{"compound": "NH2 adsorbed on Ru(0001) precovered with 1.3 chd per nm²", "system": "1.59 nm² cell, chd: 1,3-cyclohexadiene", "method": "optB88-vdW//rev-vdW-DF2", "remark": "the same calculation in rev-vdW-DF2 missed its lab check on clean surfaces; the search may have missed a lower arrangement of the layer", "formation energy relative to NH3(g) and H2(g) [eV]": -0.63}
{"compound": "PF2 adsorbed on Mo(110)", "method": "r2SCAN+rVV10//rev-vdW-DF2", "remark": "the same calculation in rev-vdW-DF2 missed its lab check", "formation energy taking HF(g), PH3(g) and H2(g) as reference states [eV]": -2.93}